Calculated properties

S solute at an asymmetric Σ75 (3 -4 0)/(2 -11 10) boundary (θ = 52.2°) in BCC Mo, lowest arrangement found, 5.37 solute atoms per nm² by r2SCAN + Landauer transport (remark: this method missed its lab check on pure metals' clean boundaries; the solute changed the boundary's structure; a lower structure may exist) -> increase in resistance-area product over the clean boundary 0.272 fΩ m², area-specific resistance 1.22 fΩ m², average electron reflection coefficient, incident from the (3 -4 0) grain 59.2 %, average electron reflection coefficient, incident from the (2 -11 10) grain 58.6 %, Landauer conductance per unit cross-sectional area 0.4840 ×10¹⁵ S/m²